At the r2SCAN+rVV10 level, polar orthorhombic (Pca21) ZrO2 with Te on 3.12% of the cation sites (stress-free, one quasi-random Zr31TeO64 cell) shows an effective coordination number of Te of 4.6, a mean bond length of Te of 2.064 Å, an effective coordination number of Zr of 6.8, a mean bond length of Zr of 2.148 Å, an effective coordination number of O of 3.4 and a mean bond length of O of 2.145 Å.

According to r2SCAN+rVV10, monoclinic Hf0.5Zr0.5O2 (P21/c) alloyed with Te at 6.25% of the metal sites (stress-free, one quasi-random Hf15Zr15Te2O64 cell) has an effective coordination number of Te of 4.0, a mean bond length of Te of 2.022 Å, an effective coordination number of Hf of 6.7, a mean bond length of Hf of 2.131 Å, an effective coordination number of Zr of 6.7 and a mean bond length of Zr of 2.142 Å.

At the r2SCAN+rVV10 level, Te-substituted Hf0.5Zr0.5O2 with the tetragonal P42/nmc structure and an Te cation fraction of 12.5% (stress-free, one quasi-random Hf14Zr14Te4O64 cell) (remark: the tetragonal cell is distorted, and is tetragonal only on average) shows an effective coordination number of Te of 4.4, a mean bond length of Te of 2.053 Å, an effective coordination number of Hf of 6.4, a mean bond length of Hf of 2.121 Å, an effective coordination number of Zr of 6.6 and a mean bond length of Zr of 2.154 Å.